Fr2NbSeI5 (space group I4mm) by r2SCAN → E$_{f}$ -1.28 eV atom⁻¹
Zr$_{2}$Co$_{3}$Al (space group R$\bar{3}$m, rhombohedral) by RPA@r²SCAN → E$_{f}$ -0.38 eV atom⁻¹
Li$_{2}$Cd$_{2}$BrCl$_{5}$ (space group P1, triclinic) by AM05 → E$_{f}$ -1.49 eV atom⁻¹
CdZnTe2 (space group P-4m2) by r2SCAN → E$_{f}$ -0.55 eV atom⁻¹
Pt$_{2}$CuAl$_{4}$ (space group P4/mmm, tetragonal) by PBEsol+SOC (remark: doubtful: it includes the strain energy of another functional's geometry) → E$_{f}$ -0.75 eV atom⁻¹
Ag$_{2}$NiCu (space group P4/mmm, tetragonal) by RPA@r²SCAN → E$_{f}$ 0.18 eV atom⁻¹
La$_{2}$Zn$_{3}$NiAl$_{2}$ (space group P3m1, trigonal) by HSE06 (remark: doubtful: it includes the strain energy of another functional's geometry) → E$_{f}$ -0.42 eV atom⁻¹
Au$_{2}$MgSiO$_{4}$ (space group C2/m, monoclinic) by PBEsol+D3(BJ) → E$_{f}$ -1.75 eV atom⁻¹